DFT results

rev-vdW-DF2 gives the elementary step MoF6* → MoF5* + F* on NH-covered Mo(110) with 5.3 preadsorbed NH per nm² (1.12 nm² cell) (remark: this method missed its lab check on clean surfaces' barriers; the layer rearranges into a higher form than its reference, and a lower one may exist; DFT didn't follow the whole path; the saddle is mainly another motion than the bond's breaking; the clean surface's value is doubtful) a transition-state destabilization relative to the clean surface, both energies referenced to the gas (positive = less stable) of -0.59 eV.
r2SCAN+rVV10//rev-vdW-DF2 predicts that the splitting of surface-bound N2H4 into surface-bound NH2NH and H on the ruthenium (0001) surface already carrying 1.3 ethylcyclopentadienyl ligands per square nanometer (1.59 nm² cell) (remark: the same calculation in rev-vdW-DF2 missed its lab check on clean surfaces' barriers; the clean surface's cell may differ in width) has a transition-state destabilization relative to the clean surface, both energies referenced to the gas (positive = less stable) of 0.31 eV.